Computed values

With HSE06 on r2SCAN geometries, we obtain for a Zn atom (bonded to 4 O; 3.80 Å from the defect) at an O vacancy with one H 2.1 Å away (charge -1; as H on metal; the missing O was bonded to 1 Ga and 2 Zn; the metals nearest to the vacant site are Ga at 1.4 Å, Zn at 1.7 Å, Zn at 1.7 Å, Zn at 2.9 Å and Ga at 3.2 Å) in gallium zinc oxide (amorphous, 1 Ga per 5 Zn) (remark: such values missed their lab check; a learned potential made the glass; metals trap two of the electrons, and in HSE06 such forms are almost never as stable as charge +1) a ⁶⁷Zn NQCC (C_Q) of 19.9 MHz.
Calculations on a Zn atom (bonded to 4 O at 1.90 to 2.05 Å) in amorphous In-Ga-Zn oxide (In:Ga:Zn = 2:1:3) (defect-free, quenched sample 7) with LAK on r2SCAN geometries (remark: such values missed their lab check; a learned potential made the glass) yield a ⁶⁷Zn NQCC (C_Q) of -19.0 MHz.
Calculations on a Zn atom (bonded to 4 O; 3.51 Å from the defect) at an O vacancy holding one H (charge +1; as H on metal; the missing O was bonded to 1 Ga and 3 Zn; nearest metals Ga at 1.8 Å, Zn at 2.0 Å, Zn at 2.3 Å, Zn at 3.1 Å and Ga at 3.4 Å) in gallium zinc oxide (amorphous, 1 Ga per 2 Zn) with HSE06 on r2SCAN geometries (remark: such values missed their lab check; a learned potential made the glass; includes a lasting rearrangement of the glass) yield a ⁶⁷Zn NQCC (C_Q) of -28.7 MHz.